Simulation summary

According to r2SCAN+rVV10, Ti₂₇Pb₉.₅O₆₃.₅ glass (remark: a learned potential made the glass) has a density of 5.493 g/cm³, a Young's modulus of 91.5 GPa, a mean coordination of the cations of 5.85, a mean bond length of 2.124 Å and a formation energy of -2.95 eV/atom. At the r2SCAN+rVV10 level, Hf₁₇.₃Nb₁₁.₅Y₃.₂O₆₈.₁ glass (remark: a learned potential made the glass) shows a density of 7.085 g/cm³, a Young's modulus of 127 GPa, a mean coordination of the cations of 6.15, a mean bond length of 2.087 Å and a formation energy of -3.41 eV/atom.